Calculated properties

With ωB97M-V/SMD//B3LYP-D4, we obtain for SiH(GeH3)(OH)–GeH3 + H2O (aqueous Si–Ge cleavage assisted by NH3, SiGe cluster model) (associative pathway, 3 additional explicit waters, etchant concentration 1 mol/L) (remark: this method missed its lab check) a ΔE_el(separated reactants → product complex) of -116.3 kJ mol⁻¹.
With ωB97M-V/SMD//B3LYP-D4, we obtain for the aqueous reaction Si(OH)3-NHSi(OH)3 + F⁻ + NH4⁺ (Si–N cleavage, silicon nitride cluster model) (associative mechanism, 3 additional explicit waters, preformed etchant complex at 1 mol/L) (remark: this method missed its lab check) a ΔE_el(separated reactants → product complex) of -94.0 kJ mol⁻¹.
Calculations on the aqueous cleavage of the Si-N bond of Si(NHSiH3)(NH2)2-NH2 (a cluster model of silicon nitride) by HO2⁻ (keeping its O-O bond) (3 further explicit waters, etchant at 1 mol/L, associative path) with ωB97M-V/SMD//B3LYP-D4 (remark: this method missed its lab check) yield a ΔE_el(separated reactants → product complex) of -75.9 kJ mol⁻¹.
Calculations on the aqueous SiH2(OH)-SiH3 + H2O reaction assisted by NH3 (Si–Si cleavage in a cluster model of silicon) (associative pathway, 3 additional explicit waters, etchant concentration 1 mol/L) with ωB97M-V/SMD//B3LYP-D4 (remark: this method missed its lab check) yield a ΔE_el(separated reactants → product complex) of -133.7 kJ mol⁻¹.